## tantalum nitride (P-6m2), Sc diffusion by exchange with a vacancy, substitutional on the Ta site, paired with V_Ta
RPBE on r²SCAN geometries results
remark: not checked against measurements
E_b(solute–vacancy), with E_b > 0 for attraction: 0.54 eV

## Mo2C (Pbcn), Ag migration by the vacancy mechanism, on Mo's site, paired with a vacancy of Mo, axes a < c < b
PBEsol on r²SCAN geometries results
remark: not checked against measurements
E_b(solute–vacancy), with E_b > 0 for attraction: 0.47 eV

## molybdenum phosphide (P-6m2), Sc diffusion by exchange with a vacancy, substitutional on the Mo site, paired with V_Mo
RPBE on r²SCAN geometries results
remark: not checked against measurements; a structure wasn't relaxed in its final electronic state
E_b(solute–vacancy), with E_b > 0 for attraction: 0.11 eV

## Ni2Al3 (P-3m1), Os migration by the vacancy mechanism, on Al's site, paired with a vacancy of Al
PBEsol on r²SCAN geometries results
remark: not checked against measurements; the host rearranges differently round the pair and the lone vacancy; in the lowest pair an atom of Ni has filled the Al vacancy and left its own site empty
E_b(solute–vacancy), with E_b > 0 for attraction: 0.41 eV

## niobium disilicide (P6222), Pd diffusion by exchange with a vacancy, substitutional on the Nb site, paired with V_Nb
DFT-r2SCAN results
remark: not checked against measurements
E_b(solute–vacancy), with E_b > 0 for attraction: 0.29 eV

## Nb4N3 (I4/mmm), Mn diffusion by exchange with a vacancy, substitutional on the Nb site, paired with V_Nb
RPBE on r²SCAN geometries results
remark: not checked against measurements
E_b(solute–vacancy), with E_b > 0 for attraction: 0.02 eV

## titanium silicon carbide (P63/mmc), In diffusion by exchange with a vacancy, substitutional on the Si site, paired with V_Si
RPBE on r²SCAN geometries results
remark: not checked against measurements
E_b(solute–vacancy), with E_b > 0 for attraction: -0.02 eV

## scandium trialuminide (Pm-3m), Re diffusion by exchange with a vacancy, substitutional on the Al site, paired with V_Al
DFT-r2SCAN results
remark: not checked against measurements
E_b(solute–vacancy), with E_b > 0 for attraction: 0.13 eV

## Ru2Al3 (I4/mmm), Sc diffusion by exchange with a vacancy, substitutional on the Al site, paired with V_Al
optB86b-vdW on r²SCAN geometries results
remark: not checked against measurements
E_b(solute–vacancy), with E_b > 0 for attraction: 0.05 eV

## pentatitanium trisilicide (P63/mcm), Fe diffusion by exchange with a vacancy, substitutional on the Ti site, paired with V_Ti
PBEsol on r²SCAN geometries results
remark: not checked against measurements
E_b(solute–vacancy), with E_b > 0 for attraction: 0.00 eV

## ruthenium monosilicide (Pm-3m), Ca diffusion by exchange with a vacancy, substitutional on the Si site, paired with V_Si
optB86b-vdW on r²SCAN geometries results
remark: not checked against measurements; may not be converged with the cell's size
E_b(solute–vacancy), with E_b > 0 for attraction: -0.13 eV

## Ta2N (P-31m), Sb migration by the vacancy mechanism, on Ta's site, paired with a vacancy of Ta
RPBE on r²SCAN geometries results
remark: not checked against measurements; the host rearranges differently round the pair and the lone vacancy
E_b(solute–vacancy), with E_b > 0 for attraction: 1.33 eV